Calculated properties

Ta4W3Mo in Pmmm; r2SCAN meta-GGA; imaginary dielectric function ε2 (interband only) at 3 eV: 18; imaginary dielectric function ε2 (interband only) at 5 eV: 21
VB3 in C2/m; r2SCAN meta-GGA; imaginary dielectric function ε2 (interband only) at 3 eV: 17; imaginary dielectric function ε2 (interband only) at 5 eV: 10
Nb3Au2 in I4/mmm; r2SCAN meta-GGA; imaginary dielectric function ε2 (interband only) at 3 eV: 20; imaginary dielectric function ε2 (interband only) at 5 eV: 11
La2Pt4GeSi3 in P-4m2; r2SCAN meta-GGA; imaginary dielectric function ε2 (interband only) at 0.5 eV: 48; imaginary dielectric function ε2 (interband only) at 0.75 eV: 37; imaginary dielectric function ε2 (interband only) at 1 eV: 32; imaginary dielectric function ε2 (interband only) at 1.25 eV: 24; imaginary dielectric function ε2 (interband only) at 1.5 eV: 18; imaginary dielectric function ε2 (interband only) at 2 eV: 12
Ca3Pd in Pnma; r2SCAN meta-GGA; imaginary dielectric function ε2 (interband only) at 0.5 eV: 81; imaginary dielectric function ε2 (interband only) at 0.75 eV: 46; imaginary dielectric function ε2 (interband only) at 1 eV: 29; imaginary dielectric function ε2 (interband only) at 1.25 eV: 19; imaginary dielectric function ε2 (interband only) at 1.5 eV: 13; imaginary dielectric function ε2 (interband only) at 2 eV: 6.3
EuGaAl3 in I4mm; r2SCAN meta-GGA; imaginary dielectric function ε2 (interband only) at 3 eV: 24; imaginary dielectric function ε2 (interband only) at 5 eV: 5.3
Ca4Au5Ge2 in P2/m; r2SCAN meta-GGA; imaginary dielectric function ε2 (interband only) at 0.5 eV: 45; imaginary dielectric function ε2 (interband only) at 0.75 eV: 29; imaginary dielectric function ε2 (interband only) at 1 eV: 31; imaginary dielectric function ε2 (interband only) at 1.25 eV: 24; imaginary dielectric function ε2 (interband only) at 1.5 eV: 25; imaginary dielectric function ε2 (interband only) at 2 eV: 12
YRuZn2 in P21/m; r2SCAN meta-GGA; imaginary dielectric function ε2 (interband only) at 0.5 eV: 87; imaginary dielectric function ε2 (interband only) at 0.75 eV: 62; imaginary dielectric function ε2 (interband only) at 1 eV: 42; imaginary dielectric function ε2 (interband only) at 1.25 eV: 31; imaginary dielectric function ε2 (interband only) at 1.5 eV: 27; imaginary dielectric function ε2 (interband only) at 2 eV: 19
Sc4IrZnGa2 in R-3m; r2SCAN meta-GGA; imaginary dielectric function ε2 (interband only) at 3 eV: 14; imaginary dielectric function ε2 (interband only) at 5 eV: 10
HfRh in Pm-3m; r2SCAN meta-GGA; imaginary dielectric function ε2 (interband only) at 0.5 eV: 27; imaginary dielectric function ε2 (interband only) at 0.75 eV: 19; imaginary dielectric function ε2 (interband only) at 1 eV: 8.6; imaginary dielectric function ε2 (interband only) at 1.25 eV: 10; imaginary dielectric function ε2 (interband only) at 1.5 eV: 10; imaginary dielectric function ε2 (interband only) at 2 eV: 4.8
Pd8GeSb2 in Immm; r2SCAN meta-GGA; imaginary dielectric function ε2 (interband only) at 3 eV: 10; imaginary dielectric function ε2 (interband only) at 5 eV: 6.6
Pd2ZnBi in P4/mmm; r2SCAN meta-GGA; imaginary dielectric function ε2 (interband only) at 0.5 eV: 36; imaginary dielectric function ε2 (interband only) at 0.75 eV: 35; imaginary dielectric function ε2 (interband only) at 1 eV: 33; imaginary dielectric function ε2 (interband only) at 1.25 eV: 36; imaginary dielectric function ε2 (interband only) at 1.5 eV: 31; imaginary dielectric function ε2 (interband only) at 2 eV: 20